Calculated properties

At the MACE-MPA-0 (machine-learned potential) level, tetragonal Ti2ZrScAs2 (space group #107) shows an elastic tensor component C44 of 74.50 GPa, a VRH Poisson's ratio of 0.278, a longitudinal wave velocity of the polycrystalline aggregate of 6.272 km/s, a polycrystalline transverse sound velocity of 3.480 km/s and a Debye characteristic temperature from elastic data of 443.5 K.